Calculated properties

DFT-r2SCAN gives TiFe4Si2 [No. 136] a minimum iron–silicon bond distance d_min of 2.35 angstrom and a minimum titanium–silicon bond distance d_min of 2.75 angstrom.